Within RPBE-D3//r²SCAN+rVV10, atomic H adsorbed on hydroxylated β-Ga2O3(010), with 5.8 terminal OH and 5.8 bridging OH per nm² (surface coverage 0.73 /nm²) (remark: not checked against measurements; a self-trapped state could be lower; the gap nearly closes, so it's sensitive to the cell and method) is found to have an adsorption energy, negative when adsorption is favourable of -1.64 eV and an adsorption energy E_ads, with ½ E(H2) as the adsorbate reference of 0.65 eV.
surface-bound SiH3I on silicon-terminated NiSi2(111) was studied in RPBE//rev-vdW-DF2 (remark: the same calculation in rev-vdW-DF2 missed its lab check), where its surface binding energy of the adsorbate, E_b (negative if bound) equals 0.17 eV and its formation energy relative to SiH4(g), HI(g) and H2(g) equals -0.44 eV.
the W(CO)6/m-HfO2(-111) adsorption system, fluorinated surface with 18.3 fluorine atoms/nm² (coverage 0.76 × 10¹⁴ cm⁻², molecular state) was studied in RPBE-D3//r²SCAN+rVV10 (remark: not checked against measurements; the surface is metastable, as it has a lower form; a bond of the surface opens), where its adsorption energy, negative when adsorption is favourable equals -0.34 eV.
acetylacetone (enol) adsorbed on Si(100)-(2×1), with one OH and one H on each dimer, and every OH on the same side of the row (coverage 0.85 × 10¹⁴ cm⁻², molecular state) was studied in CCSD(T)-corrected RPA+rSE//r²SCAN+rVV10 (remark: not checked against measurements; at best metastable, as a reacted form is lower in r2SCAN+rVV10), where its adsorption energy, negative when adsorption is favourable equals -0.68 eV.